First-principles data

[r2SCAN meta-GGA] Y₃RhIn₃Ge₂ [P6̄2m, no. 189]: absorption cross section per unit volume of a small sphere in water from 400 to 700 nm = 11 μm²/μm³, absorption cross section per unit volume of a small sphere in water from 700 to 1350 nm = 3.0 μm²/μm³
[r²SCAN+rVV10] C₈H₆Cl₂O₂ [P1̄, no. 2]: stiffness matrix element C11 = 20.3 GPa, stiffness matrix element C12 = 5.4 GPa, stiffness matrix element C13 = 8.8 GPa, stiffness matrix element C22 = 28.9 GPa, stiffness matrix element C23 = 7.2 GPa, stiffness matrix element C33 = 31.5 GPa